Calculated properties

At the ωB97M(2) with measured sublimation enthalpies level, the reaction Rh(acac)3(g) + 9 N2H4(g) → Rh(s) + 6 CO(g) + 21/2 H2(g) + 9 N2(g) + 9 CH4(g) (acac: acetylacetonate) (remark: the same calculation in ωB97M-V missed its lab check) shows an enthalpy of reaction at 298 K of -11.15 eV.
At the ωB97M-V with measured sublimation enthalpies level, the reaction Ru(acac)3(g) + 5 O3(g) → Ru(s) + 6 CO2(g) + 9 CO(g) + 21/2 H2(g) (acac: acetylacetonate) (remark: this method missed its lab check) shows an enthalpy of reaction at 298 K of -32.14 eV.